{"compound": "tetragonal Al8Cu4Y", "space_group": "I4/mmm", "system": "r2SCAN structure", "method": "r2SCAN + Boltzmann transport with a constant relaxation time", "remark": "this method missed its lab check on Hall coefficients for a constant mean free path; a component's sign depends on the scattering that is assumed", "ordinary low-field Hall coefficient RH for B ∥ a at 295 K (negative for electrons) [×10⁻¹⁰ m³/C]": 4.62, "low-field ordinary Hall coefficient RH at 295 K for B ∥ c [×10⁻¹⁰ m³/C]": 1.65, "ordinary Hall coefficient R0 in the weak-field limit at 295 K, averaged over directions (negative for electron-like carriers) [×10⁻¹⁰ m³/C]": 3.63}
{"compound": "amorphous HfO2 with 6.7 OH per nm²", "system": "reaction O-H* + Hf(NEtMe)4 → O-Hf(NEtMe)3* + HNEtMe (Hf(NEtMe)4 = tetrakis(ethylmethylamido)hafnium) at a full inhibitor layer of butanethiol (bound by BuSH + OH* → C4H9S* + H2O; 3.3 per nm²), 1.19 nm² cell", "method": "rev-vdW-DF2//r2SCAN+rVV10", "remark": "not checked against measurements; a surface atom is drawn up, over an unknown barrier; one patch of a glass that a learned potential made; the separated products may be too high", "reaction energy to the fully separated products, referenced to the separated reactants [eV]": -0.22}
{"compound": "isolated neutral B–Ge diatomic system", "system": "lowest electronic state found, relative to the separate atoms", "method": "scalar-relativistic r2SCAN", "remark": "not checked against measurements", "V(r = 0.35 Å) [eV]": 926.6, "V(r = 0.4 Å) [eV]": 670.9, "V(r = 0.45 Å) [eV]": 486.6, "V(r = 0.5 Å) [eV]": 354.1, "V(r = 0.6 Å) [eV]": 194.6, "V(r = 0.7 Å) [eV]": 113.8}
{"compound": "surface reaction SiCl2F(a) → SiCl2(a) + F(a) on the Si termination of hexagonal MoSi2(10-11)", "method": "RPBE//rev-vdW-DF2", "remark": "not checked against measurements", "ΔrE for separately adsorbed species [eV]": -0.27}